First-principles data

## TiMo$_{2}$Si$_{5}$Ge in C2
PET-OMat-S (machine-learned potential) results
volume: 14.0 Å³ per atom

## VW5N6 in P-6m2, neutral N vacancy (site 1 of 3), 48-atom cell
DFT (r2SCAN) results
density of states within about 0.4 eV of the Fermi level: 0.437 states/eV per atom

## intermetallic Ba$_{2}$AgIn$_{7}$ in C222, zinc at the indium position (ZnIn) (site 1 of 5), 1/21 substitution
AM05 results
density of states within about 0.4 eV of the Fermi level: 0.395 states/eV per atom

## Ta2Ni3Zn in P63/mmc, (10-10) surface, 8.4 Å film
DFT (PBEsol) results
surface energy: 2.86 J/m²

## AgPb$_{2}$ClBr$_{4}$ in C2/m, tin at the lead position (SnPb), 1/6 substitution
DD-RSH-CAM results
calculated widest gap near the Fermi level: 3.732 eV
calculated gap between filled and empty levels: 3.732 eV

## Ti$_{5}$Se$_{4}$ (titanium selenide) in I4/m, tellurium at the selenium position (TeSe), 1/12 substitution
DFT (r2SCAN) results
substitution energy: 1.08 eV

## MnPd2O6 in P-31m
DFT (r2SCAN) results
calculated band gap: 1.15 eV

## HfSnSe$_{2}$Te$_{2}$ in P3m1
DFT (LDA) results
density of states within about 0.4 eV of the Fermi level: 0.246 states/eV per atom